Calculated properties

Formula, Space group, Case, Theory, Remark, Result
Ti5Te4, "I4/m, #87", "Ce dopant on a Ti site (12-fold site), 1 of 15 replaced", HSE06 hybrid DFT, doubtful: it includes the strain energy of another functional's geometry, substitution energy 0.76 eV
KCuS, "P63/mmc, #194", "Ba dopant on a K site, 1 of 8 replaced", HSE06 hybrid DFT, -, calculated widest gap near the Fermi level 1.576 eV; calculated gap between filled and empty levels 0.000 eV